formula & symmetry & case & functional & result \\
\hline
orthorhombic Cu2HgSnSe2Te2 & Fmm2 & [010] axis strained uniaxially by -1% & v2-sregTM & electronic DOS in a window of about ±0.2 eV centered on the Fermi energy 0.084 states/eV per atom \\
trigonal Pd2AuIn2 & P3m1 & - & DFT (r2SCAN) & electronic DOS in a window of about ±0.2 eV centered on the Fermi energy 0.375 states/eV per atom; direction-averaged Drude plasma frequency 6.537 eV; free-carrier plasma energy in the ab plane 7.188 eV; free-carrier plasma energy in the c direction 4.988 eV; orientationally averaged ρλ figure of merit 11.17 10⁻¹⁶ Ω m²; bulk resistivity × MFP, basal plane 9.560 10⁻¹⁶ Ω m² \\